| Compound | Space group | Case | Functional | Volume [Å³ per atom] |
|---|---|---|---|---|
| Ni2 Se4 Si1 | #227 | - | GGA-PBEsol | 18.4 |
| Pt3 V2 | #71 | - | r²SCAN | 14.3 |
| As1 Te1 | #225 | [001] axis strained uniaxially by +1% | PBEsol+SOC | 25.2 |
| Co1 Mo1 Ti1 W1 | #44 | - | PET-OMat-S (machine-learned potential) | 14.8 |